* Cmc21 MoP2(010) on C2/m Nb2Se(100): r2SCAN+rVV10 ideal work of separation (W_sep) 1.38 J/m2, minimum atom–atom distance between film and substrate 2.41 Å, contact potential difference (CPD) 0.90 eV
* Ni(111) coating on corundum-type Al2O3(0001): r2SCAN+rVV10 (remark: this method failed a lab check: a work of adhesion's change between two substrates) separation work 1.45 J/m2, adhesion work (no more than twice the surface energy of the metal) 1.45 J/m2, contact angle (CA) 114 degrees [experimental value: Ni on Al2O3: work of adhesion 0.518 J/m² (polycrystal, solid metal, sintered at 1400 C in Ar)]